According to DFT (r2SCAN), Cr on Al's site in Al7BN8 in Cm (an ordered alloy, on the 4b site with 4 N neighbours at a mean 1.90 Å) has a Q_Bader(Cr), q = +3 of 1.89 e, a Q_Bader(Cr), q = +2 of 1.82 e, a Q_Bader(Cr), q = +1 of 1.72 e, a Q_Bader(Cr), q = 0 of 1.56 e and a Q_Bader(Cr), q = -1 of 1.24 e.

At the r²SCAN+rVV10 level, a top Cr atom (originally bonded to 5 F) carrying 2 NMe2 (the surface has 2 F fewer) on CrF3(01-12) at its fivefold site (1.27 nm² cell) (remark: a state may be metastable; another spin state is close in energy) shows a Bader partial charge on the chromium atom of 1.87 e, a total Bader charge on the ligands of -0.69 e, a displacement of the Cr atom toward the vacuum of 2.28 Å, a minimum bond length of the Cr atom to the surface of 1.92 Å and a number of remaining Cr–surface bonds of 2.